Simulation summary

Task: estimate the r2SCAN+rVV10 result for a Sn atom (bonded to 4 N) of intact adsorbed Sn(NMe2)4 on clean Ge(100)-p(2×2) surface with asymmetric dimers (adsorption density 0.78 nm⁻²) (remark: at best metastable, as a reacted form is lower).
Answer: length of the shortest tin–nitrogen bond 2.03 Å, max. Sn-N bond distance 2.23 Å and height h above the top non-H atom of the adsorbate-free slab 2.0 Å